DFT results

Formula  Symmetry  System  Method  Remark  Final-state energy for CO2 dissociation onto adjacent sites (r2SCAN) [eV]
KPdSn3 (001) surface  I4mm, No. 107  -  r2SCAN  on the first side of (001), C next to Pd, O to K, Pd and Sn  0.32
YCuIn (11-21) surface  P-62m, No. 189  -  r2SCAN  on the YCu side of (11−21), C next to Cu, O to In and Y  -2.43
Zr2GaN  P63/mmc  (10-10) surface  r2SCAN  on (10−10), C nearest to Ga, O to Ga and Zr  -1.72
Hf2Sb3Te (20-1) surface  Cm, No. 8  -  r2SCAN  on the Sb side of (20−1), C next to Hf, O to Hf and Sb  -1.13
CeNiCu (20-1) surface  C2/m, No. 12  -  r2SCAN  on (20−1), C next to Ce, Cu and Ni, O to Ce and Cu  -3.44
kagome iron monostannide (0001) surface  P6/mmm, No. 191  -  r2SCAN  on the Fe3Sn side of (0001), next to Fe  -1.10
BaSm2FeS5  I4/mcm  (112) surface  r2SCAN  on (112), C next to Fe, O to Fe and Sm  0.87
ScFe6Sn6 (0001) surface  P6/mmm, No. 191  -  r2SCAN  on (0001), C next to Fe, O to Fe and Sn  0.05
Cu2GeTeSe2 (101) surface  Imm2, No. 44  -  r2SCAN  on the Cu2Ge side of (101), C next to Cu, O to Ge  1.19
BeCdSn2As4  I-42m  (102) surface  r2SCAN  on (102), C nearest to Sn, O to As and Be  0.45
ScInSn  I41/amd  (116) surface  r2SCAN  on (116), C next to Sc, O to Sc and Sn  -1.68
La3Co2TlSn6 (151) surface  Cmmm, No. 65  -  r2SCAN  on (151), C next to Co and La, O to La and Sn  -2.40
CaCu4Sn2  I4/mcm  (100) surface  r2SCAN  on (100), C next to Cu, O to Ca and Sn  -0.05